Computed values

Ba2 Ga1 In1 O5 in Cmc2_1, no. 36 by r²SCAN -> mean Bader basin volume V_Bader of Ba 22.8 Å^3, mean Bader basin volume V_Bader of In 12.5 Å^3, mean Bader basin volume V_Bader of Ga 9.2 Å^3, mean Bader basin volume V_Bader of O 15.2 Å^3
Ga1 Mg1 Sm1 in P-62m, no. 189 by r²SCAN -> formation energy -0.58 eV/atom
Nb6GaSn in Amm2 by r²SCAN -> position of the reflectivity dip 430 nm, dip reflectivity R_dip 51 %
Co1 K2 O6 Pd2 in C2/m, no. 12 by r²SCAN+U shifted to the HSE06 gap -> long-wavelength refractive index 2.38, high-frequency dielectric constant 5.68, refractive index at a wavelength of 589 nm 2.66, optical anisotropy Δn in the long-wavelength limit 0.423, refractive-index anisotropy at 589 nm 0.610, direct-transition absorption onset at α = 1 × 10⁴ cm⁻¹ 2.29 eV